{"compound": "LuLaGeI₂", "system": "atomically thin sheet", "method": "DFT (PBEsol)", "remark": "doubtful", "ionization energy [eV]": 4.56}
{"compound": "SnZrS₄", "system": "atomically thin sheet, biaxial in-plane strain ε = +1%", "method": "DFT-LDA", "ionization energy [eV]": 6.72}